Simulation summary

* O vacancy with 2 added H atoms near the amorphous HfO2/amorphous InGaZnO4 interface, 0.8 Å deep in a-InGaZnO4, measured from interface 1: HSE06 (remark: one site in one model; a nearby site is lower; a lower state of another sort isn't counted; includes a wider rearrangement of the stack; a lower structure may be missing; the passivant doesn't stay bonded at the defect; not checked against measurements) energy change on passivation, atoms exchanged with H2 molecules, Fermi level at midgap of amorphous InGaZnO4 (negative if exothermic) -3.68 eV
* titanium on the gallium site with added hydrogen near the interface of a-Al2O3 on a-InGa3Zn2O8, 2.2 Å deep in a-InGa3Zn2O8, measured from interface 1: HSE06 (remark: one site in one model; not checked against measurements) energy change on passivation, atoms exchanged with H2 molecules, Fermi level at midgap of amorphous InGa3Zn2O8 (negative if exothermic) -1.66 eV
* Zn vacancy with added 2 H near the interface of amorphous HfO2 on amorphous InGaZn4O7, 2.2 Å deep in a-InGaZn4O7, measured from interface 1: HISS (remark: one site in one model; the defect moves or rebonds away from this site; includes a wider rearrangement of the stack; the passivant doesn't stay bonded at the defect; not checked against measurements) energy change on passivation, atoms exchanged with H2 molecules, Fermi level at midgap of amorphous InGaZn4O7 (negative if exothermic) -4.96 eV
* extra H atom at the dangling bond of a C atom bound to three Si atoms near the interface in model 3 of SiO2 on the (0001) and (000-1) faces of 4H-SiC, 0.9 Å from the SiO2/4H-SiC(000-1) C-face interface (interface 2), on the 4H-SiC side: r2SCAN (remark: one site in one model; a lower structure may be missing; the same calculation in HSE06 missed its lab check) passivation reaction energy referenced to H2 molecules, with the Fermi level at midgap of 4H-SiC (negative = exothermic) -2.11 eV
* an O vacancy with added H near the interface of amorphous Al2O3 on amorphous InGaZn4O7, 2.2 Å into the amorphous InGaZn4O7 from interface 1: HSE06 (remark: one site in one model; a lower structure may be missing; the passivant doesn't stay bonded at the defect; includes a wider rearrangement of the stack; its depth differs with its charge; not checked against measurements) energy change on passivation, atoms exchanged with H2 molecules, Fermi level at midgap of amorphous InGaZn4O7 (negative if exothermic) -1.17 eV
* N on O's site with added H near the interface of amorphous HfO2 on amorphous InGa3Zn2O8, 6.4 Å into the amorphous InGa3Zn2O8 from interface 1: r2SCAN (remark: one site in one model; the passivant doesn't stay bonded at the defect; not checked against measurements) energy change on passivation, atoms exchanged with H2 molecules, Fermi level at midgap of amorphous InGa3Zn2O8 (negative if exothermic) -2.32 eV
* Si dangling bond (backed by two O and one Si) with added H near the interface of SiO2 on Si0.75Ge0.25(110) strained to Si, 1.4 Å deep in a-SiO2, measured from interface 1: HISS (remark: one site in one model; a lower structure may be missing; the same calculation in HSE06 missed its lab check) passivation reaction energy relative to H2 molecules, with the Fermi level at Si0.75Ge0.25 midgap (negative if exothermic) -1.62 eV
* a Ga vacancy with added 3 H near the interface of amorphous SiO2 on amorphous InGaZnO4 (model 2), 2.4 Å into the amorphous InGaZnO4 from interface 1: HSE06 (remark: one site in one model; includes a wider rearrangement of the stack; not checked against measurements) energy change on passivation, atoms exchanged with H2 molecules, Fermi level at midgap of amorphous InGaZnO4 (negative if exothermic) -5.65 eV
* Si dangling bond (backed by two Si and one Ge) with added H near the interface of HfO2/SiO2 on Si0.5Ge0.5(001) strained to Si, 0.6 Å deep in Si0.5Ge0.5 from interface 4, the bottom (001) face of Si0.5Ge0.5 in contact with SiO2: HSE06 (remark: one site in one model; a lower structure may be missing; this method missed its lab check) passivation reaction energy relative to H2 molecules, with the Fermi level at Si0.5Ge0.5 midgap (negative if exothermic) -0.96 eV
* Ge dangling bond (backed by two Si and one Ge) with added H near the interface of SiO2 on relaxed Si0.25Ge0.75(001), 1.4 Å deep in Si0.25Ge0.75, measured from interface 1: HSE06 (remark: one site in one model; a lower structure may be missing; this method missed its lab check) passivation reaction energy relative to H2 molecules, with the Fermi level at Si0.25Ge0.75 midgap (negative if exothermic) -0.79 eV
* an In vacancy with added 3 H near the interface of amorphous Al2O3 on bixbyite In2O3(001), 3.7 Å into the bixbyite In2O3 from interface 1: r2SCAN (remark: one site in one model; not checked against measurements) ΔE_pass (vs. molecular H2, EF at bixbyite In2O3 midgap, negative if exothermic) -8.02 eV
* N dangling bond (backed by three Ga) with added H near the interface of SiO2 on the polar faces of GaN, depth 1.1 Å in the GaN, N-polar (000-1) face against SiO2, interface 2: HISS (remark: one site in one model; a lower structure may be missing; not checked against measurements) passivation reaction energy relative to H2 molecules, with the Fermi level at GaN midgap (negative if exothermic) -2.77 eV
* Si dangling bond (backed by two Si and one O) with added H near the interface of HfO2/SiO2 on Si(001) (model 2), 0.6 Å inside the Si from interface 4, where its bottom (001) surface meets SiO2: HISS (remark: one site in one model; a lower structure may be missing; the same calculation in HSE06 missed its lab check) ΔE_pass (molecular H2 reference, EF at Si midgap, negative if exothermic) -1.45 eV
* nitrided SiO2/Si(001) system, Si dangling bond (backed by three Si, a model of the Pb1 centre) with added H near the interface, located in Si, interface 2 at a distance of 0.6 Å: HSE06 (remark: one site in one model; a lower structure may be missing; this method missed its lab check) ΔE_pass (molecular H2 reference, EF at Si midgap, negative if exothermic) -1.24 eV
* titanium on the indium site with added hydrogen near the interface of a-HfO2 on a-In2O3, 3.0 Å deep in a-In2O3, measured from interface 1: HISS (remark: one site in one model; not checked against measurements) energy change on passivation, atoms exchanged with H2 molecules, Fermi level at midgap of amorphous In2O3 (negative if exothermic) -2.20 eV
* near-interface N dangling-bond defect (N bonded to two Si) with additional H in Si4O5N2/Si(001), 3.7 Å deep in a-Si4O5N2, measured from interface 2: HSE06 (remark: one site in one model; a lower structure may be missing; not checked against measurements) ΔE_pass (molecular H2 reference, EF at Si midgap, negative if exothermic) -2.28 eV